trigonal ordered SrCd0.5Zn0.5OS (space group P3m1) by DFT (r2SCAN) (remark: without LO-TO splitting) -> top zone-centre optical mode 600 cm-1